DFT results

| crystal | case | theory | remark | result |
|---|---|---|---|---|
| CH2F2 on an amorphous Al2O3 film surface with [OH] = 7.2 nm⁻² | coverage 0.90 per nm², intact | r2SCAN+rVV10 | one small patch, and a learned potential made the glass; the surface is metastable, as it has a lower form | sum of the net atomic Bader charges over the adsorbate -0.02 e; adsorbate-induced shift of the vacuum level -0.40 eV |
| Ru(EtCp)2 adsorbed on amorphous SiO2 with 2.1 OSiMe3 and 2.1 OH per nm² | coverage 0.69 per nm², intact | r2SCAN+rVV10 | one small patch, and a learned potential made the glass | sum of the net atomic Bader charges over the adsorbate 0.06 e; adsorbate-induced shift of the vacuum level -0.25 eV |
| RuO4/Si(100)-(2×1)-Cl (one Cl bonded to each dimer atom) | coverage 0.85 per nm², intact | r2SCAN+rVV10 | at best metastable, as a reacted form is lower in r2SCAN+rVV10; a bond of the surface opens; some Bader basins are ill defined | sum of the net atomic Bader charges over the adsorbate -1.66 e |
| CH3CH2O adsorbed on Mo(110) precovered with 10.7 F per nm² | 1.12 nm² cell | rev-vdW-DF2 | the layer has a lower arrangement that the search missed | Bader net charge Q_ads -0.49 e; work function shift upon adsorption -0.61 eV; maximum harmonic vibrational wavenumber of the adsorbate 3043 cm-1 |